Calculated properties

We ran r²SCAN on Sn2SSe3 (space group P-3m1) (remark: doubtful) and found that its density of states within about 0.4 eV of the Fermi level is 0.345 states/eV per atom.

When In2Ga4P5As (space group Cm) (uniaxial strain ∥ [100]: -1.2%) is calculated with GGA-PBEsol, the volume is 22.0 Å³ per atom.

When LaFeSi (space group P4/nmm) (uniaxial strain ∥ [001]: -4.5%) is calculated with r²SCAN (remark: without LO-TO splitting), the highest zone-center phonon is 374 cm⁻¹.

When LaLuTa2O8 (space group P2) is calculated with GGA-PBE, the density is 8.360 g/cm³, the mean distance to the nearest neighbour is 2.002 Å, the lattice constant a is 5.215 Å, the lattice constant b is 5.708 Å, the lattice constant c is 5.393 Å and the β of the conventional cell is 95.97 °.